AFQMC on cohesion (with the RPA's size correction) gives Cu2GaAlSe4 [No. 82] a cohesive energy by AFQMC of 3.75 eV per atom and a share of the cohesive energy that comes from correlation of 43 %.
r2SCAN+U predicts that Ca5Co3Si4O16 [No. 2] has a formation energy of -2.9 eV/atom.
DFT (r2SCAN) predicts that the (010) facet of Li5NbO5 [No. 12] has a surface energy of 0.6 J/m2.
AFQMC on cohesion (against r2SCAN) gives SrZn2P2 [P-3m1] a correction by AFQMC to the cohesive energy of -0.03 eV per atom.
DFT (r2SCAN) predicts that KNaSO4 [No. 156] has a density of 2.72 g/cm³, an energy above competing phases of 14 meV/atom and a cohesive energy of 4.32 eV/atom.
DFT (r2SCAN) predicts that V2GaSn2 [No. 64] has a shear modulus of 69 GPa and a Young's modulus of 169 GPa.
r2SCAN+U gives mcbirneyite (copper(II) orthovanadate) (remark: not an altermagnet) a spin polarisation of a current along its best direction of 0.00 %, a largest altermagnetic splitting of 0.00 eV and a mean altermagnetic splitting of 0.000 eV.
DFT (r2SCAN) predicts that RbCrV2O7 [No. 13] has a volume of 13 Å³/atom.
DFT (r2SCAN) predicts that the (001) facet of BaSrSiO4 [No. 11] has a surface energy of 0.7 J/m2.
DFT (r2SCAN) gives the (100) facet of downeyite (selenious anhydride) a surface energy of 0.3 J/m2.
AMSET (on r2SCAN's bands) predicts that InGaS3 [Cmc21] has a mobility of electrons in the cell of 168.1 cm²/(V s) and a mobility of holes in the cell of 15.9 cm²/(V s).
DFT (r2SCAN) predicts that HfZr2N4 [No. 63] has a volume of 12 Å³/atom.